First-principles data

Compound & Space group & System & Theory & Remark & Result \\
\hline
trigonal WVS2Se2 & P3m1, No. 156 & point defect P_S (next to 3 V), P doping level: 25% & LDA & doubtful: the smearing may have much effect on the result & near-E_F spin polarization -1.57 %; net μ_spin per cell 0.293 Bohr magnetons; max. atomic spin moment m_s 0.258 Bohr magnetons \\
monoclinic intermetallic Fe3Ni2 & C2/m, No. 12 & (100) surface, 11.3 Å thick film & GGA-PBEsol & doubtful & near-E_F spin polarization -42.29 % \\
Heusler TiFe2Sn & Fm-3m & Sb substituting for Sn, 1 in 8 & GGA-PBEsol & doubtful & near-E_F spin polarization 2.65 % \\
B2 CoTi & Pm-3m & (110) surface, 12.7 Å film & GGA-PBE & - & near-E_F spin polarization 32.94 % \\
rhombohedral Mn4Si3Ge & R3, No. 146 & point defect As_Si, As doping level: 16.7% & GGA-PBEsol & doubtful: the average over energy may be far from the value at the Fermi level itself, and can even change the other way & near-E_F spin polarization -21.33 % \\
LiFe6Ge4 & R-3m & (0001) surface, 12.8 Å film & GGA-PBEsol & doubtful & near-E_F spin polarization -37.59 % \\
tetragonal intermetallic RhCo4 & I4/m, No. 87 & (110) surface, 4.0 Å thick film & GGA-PBEsol & - & near-E_F spin polarization -59.06 %; max. atomic spin moment m_s 1.976 Bohr magnetons \\
trigonal intermetallic Mn3Ni6InGa2 & P-3m1, No. 164 & (10-10) surface, 3.6 Å thick film & GGA-PBE & doubtful & near-E_F spin polarization -26.73 % \\